First-principles data

diamond cubic Si (space group Fd-3m), Au on Si's site next to interstitial vanadium (V, which isn't a vacancy), charge +1, spin 1/2, about C2v symmetry, nucleus: Si with 4 Si at 2.36 to 2.37 Å, 4.73 Å from the atom with the most spin, mean of 2 alike by r2SCAN on HSE06 geometries (remark: the ground state is unsure; may be spin-contaminated; the isotropic part lacks core polarization) -> isotropic hyperfine interaction with the ²⁹Si nucleus 22.1 MHz, ²⁹Si dipolar hyperfine coupling T (A∥ = a_iso + 2T) 3.74 MHz
4H-SiC (space group P63mc), As on Si's site next to vanadium (V, which isn't a vacancy) on Si's site, 4H polytype, charge +1, spin 1/2, on the hexagonal site of Si and the quasi-cubic site of Si, about Cs symmetry, nucleus: Si with 4 C at 1.87 to 1.89 Å, 3.11 Å from the atom with the most spin, mean of 2 alike by HSE (remark: the isotropic part lacks core polarization) -> isotropic hyperfine interaction with the ²⁹Si nucleus -10.4 MHz, ²⁹Si dipolar hyperfine coupling T (A∥ = a_iso + 2T) -0.78 MHz